First-principles data

| formula | space group | system | method | remark | shortest Li–O bond length, q = +1 [angstrom] | shortest Li–O bond length, q = 0 [angstrom] |
|---|---|---|---|---|---|---|
| tetragonal BaTiO3 | P4mm | interstitial Li | DD-RSH-CAM | the perfect host is probably unstable at 0 K | 1.91 | 1.89 |